Task: estimate the DFT (r2SCAN) result for an In atom (bonded to 6 O; 3.54 Å from the defect) at an O vacancy holding one H (charge +1; as H on metal; the missing O was bonded to 2 In and 2 Ga; nearest metals Ga at 1.8 Å, Ga at 2.1 Å, In at 2.5 Å, In at 2.6 Å and In at 3.6 Å) in amorphous phase of In-Ga-Zn-O with 3:2:1 cation stoichiometry (remark: such values missed their lab check, which had only other elements; a learned potential made the glass).
Answer: ¹¹⁵In nuclear quadrupole coupling constant (C_Q) 160 MHz and asymmetry η$_Q$ of the quadrupole coupling tensor 0.44

Q: What does DFT (r2SCAN) give for an In atom (bonded to 5 O at 2.04 to 2.16 Å) in a-InGaO (In:Ga = 2:1) (quenched sample no. 3, free of defects) (remark: such values missed their lab check, which had only other elements; a learned potential made the glass)?
A: The ¹¹⁵In nuclear quadrupole coupling constant (C_Q) is 346 MHz and the asymmetry η$_Q$ of the quadrupole coupling tensor is 0.46.